## Ga₂MgSr (R3m)
optPBE-vdW results
average DOS within approximately ±0.2 eV of the Fermi level: 0.512 states/eV per atom
average v_F: 4.557 10⁵ m/s